DFT results

Formula  Space group  Functional  Result
Ca7Bi3O2  Cmmm  r²SCAN, intrinsic part, bands filled at 300 K  r2SCAN spin Hall conductivity with spin polarization parallel to the spin current 49 ħ/e S/cm; r2SCAN SHC -86 ħ/e S/cm
orthorhombic K2S3  Cmc21  HSE06  phonon thermal conductivity in the direction of highest conductivity at 300 K from HSE06 Boltzmann transport calculations 0.73 W/mK
orthorhombic CaO3Sr2  Fddd  r²SCAN  atomic volume 16.0 A^3/atom
orthorhombic Cu2S2SeSn  Cmc21  r²SCANh  atomic volume 21.0 A^3/atom